Calculated properties

Ru substituting for Ir in La3IrO7 (Cmcm) (1 in 4) was studied in DFT-PBEsol, where its N(E) within ~0.4 eV of EF equals 0.351 states/eV per atom, its spin polarization near EF equals -33.69 %, its net spin magnetisation per cell equals 8.545 μ_B and its maximum atom-resolved spin moment equals 1.534 μ_B.
Within DFT-PBEsol, cubic Ca6O8Ru (Fm-3m, No. 225) is found to have a N(E) within ~0.4 eV of EF of 0.264 states/eV per atom, a spin polarization near EF of -95.58 % and a maximum atom-resolved spin moment of 1.235 μ_B.
A neutral V_Ce center in tetragonal CeOsSi3 (I4mm, No. 107) (periodic cell with 25 atoms) was studied in DFT-HSE06, where its N(E) within ~0.4 eV of EF equals 0.435 states/eV per atom.
Within DFT-r2SCAN, a neutral Ni_Ta center in cubic Ni7Ta (Fm-3m, No. 225) (periodic cell with 32 atoms) (remark: doubtful: two programs disagree under PBEsol) is found to have a N(E) within ~0.4 eV of EF of 1.038 states/eV per atom, a spin polarization near EF of -67.32 % and a net spin magnetisation per cell of 13.64 μ_B.
A neutral Sn_In center (6-fold site) in rhombohedral GeIn4Se8Sn (R3m, No. 160) (periodic cell with 28 atoms) was studied in DFT-PBEsol, where its N(E) within ~0.4 eV of EF equals 0.282 states/eV per atom.
Within HSE06+D3(BJ), NbPtS3Te (Pm) is found to have a N(E) within ~0.4 eV of EF of 0.248 states/eV per atom.
Within DFT-r2SCAN, full-Heusler Co2CrGe is found to have a N(E) within ~0.4 eV of EF of 0.470 states/eV per atom, a spin polarization near EF of 87.19 % and a maximum atom-resolved spin moment of 2.230 μ_B.
Within DFT-HSE06, Pt substituting for Al (site 2 of 3) in MnAl6 (Cmcm) (1 in 24) is found to have a N(E) within ~0.4 eV of EF of 0.220 states/eV per atom.
A neutral Zn vacancy (next to 2 Pd and 10 Zn) in PdZn8 (I4/mmm) (27-atom cell) was studied in DFT-r2SCAN, where its N(E) within ~0.4 eV of EF equals 0.242 states/eV per atom.
CaTi2O4 (Cmcm) was studied in r2SCAN+rVV10, where its N(E) within ~0.4 eV of EF equals 0.409 states/eV per atom.
Within DFT-PBEsol, Bi substituting for Sb (5-fold site) in La2Pd4AgSb3 (C222) (1 in 9) is found to have a N(E) within ~0.4 eV of EF of 0.434 states/eV per atom.
A neutral Y_i center in tetragonal B12BaY (P4/mmm, No. 123) (periodic cell with 28 atoms) was studied in DFT-PBEsol, where its N(E) within ~0.4 eV of EF equals 0.152 states/eV per atom.
W substituting for Nb in ZrNbRuC (P-6m2) (1 in 8) was studied in DFT-r2SCAN, where its N(E) within ~0.4 eV of EF equals 0.600 states/eV per atom.
A Zn_Si center (5-fold site) in tetragonal CaFe4Si4Zr (P4/mmm, No. 123) (1 of 16 replaced) was studied in DFT-HSE06, where its N(E) within ~0.4 eV of EF equals 0.270 states/eV per atom, its spin polarization near EF equals 1.37 %, its net spin magnetisation per cell equals 28.23 μ_B and its maximum atom-resolved spin moment equals 2.728 μ_B.
A neutral Ni vacancy (4-fold site) in Y2Ni3IrGe4 (P-4m2) (30-atom cell) was studied in DFT-PBEsol, where its N(E) within ~0.4 eV of EF equals 0.479 states/eV per atom.
Ti2Nb4Mo8AlAg (C2/m) was studied in DFT-r2SCAN (remark: doubtful: the average over energy may be far from the value at the Fermi level itself, and can even change the other way), where its N(E) within ~0.4 eV of EF equals 0.944 states/eV per atom.